Calculated properties

[r2SCAN] diamond (C), doped with 10^20.35 cm⁻³ B, grown at 1700 °C: log10 of the holes per cm³ = 20.35, log10 of the solubility per cm³ = 20.28, supersaturation = 0.0559 eV